formula & symmetry & theory & incompressibility [GPa] \\
\hline
rhombohedral GaBP$_{2}$ & R3m & rev-vdW-DF2 & 106 \\
cubic MgNbRuIr & F-43m & PET-OMAD-S (machine-learned potential) & 210 \\
rhombohedral Sc$_{3}$Y$_{2}$Al$_{2}$N$_{7}$ & R-3m & PBEsol & 204 \\
MgInAlTe4 & I-4 & PET-OMat-S (machine-learned potential) & 23 \\